Simulation summary

| Formula | Symmetry | Theory | Remark | Incompressibility [GPa] |
|---|---|---|---|---|
| HfRuPtSi₂ | No. 119 | GGA-PBEsol | - | 214 |
| MoIr₅ | No. 12 | PET-MAD-S 1.6 (machine-learned potential) | - | 273 |
| NaRaIrH₆ | No. 216 | GGA-PBEsol | - | 35 |
| Sr₂Pd₄InGa | No. 15 | PET-OMat-S (machine-learned potential) | - | 48 |
| Y₆MnSn₂ | No. 189 | MACE-MPA-0 (machine-learned potential) | - | 43 |
| Na₂AgCl₃ | No. 69 | GGA-PBEsol | - | 34 |
| BaIrPtO₆ | No. 149 | GGA-PBEsol | doubtful | 93 |
| Lu₄AlGa₃C₄ | No. 8 | GGA-PBEsol | - | 116 |
| ZnGa₂SnN₄ | No. 25 | GGA-PBEsol | - | 161 |
| ordered Ba₀.₈Sr₀.₂Au | No. 123 | PET-MAD-S 1.6 (machine-learned potential) | - | 42 |
| Ga₂Mg₃Bi₃ | No. 69 | BEEF-vdW | - | 38 |
| Br₂ICl | No. 12 | vdW-DF | - | 8 |
| Ag₉Cu | No. 12 | GGA-PBEsol | - | 123 |
| Ni₄PdAg₃ | No. 69 | MACE-MPA-0 (machine-learned potential) | - | 125 |
| CsCO₃ | No. 167 | GGA-PBEsol | - | 13 |
| ZrTi6N7 | I4/mmm | GGA-PBEsol | - | 287 |
| Ba2PtPdGa6 | R-3m | MACE-MPA-0 (machine-learned potential) | - | 63 |
| Hf₆ZrTiN₂ | No. 225 | r²SCAN | - | 151 |
| FeTaNbS₆ | No. 1 | rVV10 | - | 52 |
| Pd₂PtB₂ | No. 5 | PET-OMAD-S (machine-learned potential) | - | 213 |
| Pb4O2SBr2 | C2/m | GGA-PBEsol | - | 31 |
| Ir₂RhAl₈ | No. 71 | PET-OMat-S (machine-learned potential) | - | 148 |
| Mg₂Cd₃S₂Se₃ | No. 8 | MACE-MPA-0+D3(BJ) (machine-learned potential) | - | 50 |
| Li₄Si₂TeSe₄S | No. 8 | GGA-PBEsol | - | 30 |
| Zr4GeSi | P4/mcc | GGA-PBEsol | - | 132 |
| SrCaPt₂Al₆ | No. 38 | PET-OMAD-S (machine-learned potential) | - | 75 |
| TaTi₂SiC₄ | No. 156 | MACE-MPA-0 (machine-learned potential) | - | 165 |
| V₃Cr | No. 12 | GGA-PBEsol | - | 216 |
| Ta4Nb5W | Amm2 | GGA-PBEsol | - | 205 |
| MoRuAl₄ | No. 65 | PET-OMAD-S (machine-learned potential) | - | 149 |
| LaIn2BiSe4 | P2/m | GGA-PBEsol | - | 39 |
| Hf₂ZrNi₃Ga₃ | No. 38 | PET-OMat-S (machine-learned potential) | - | 142 |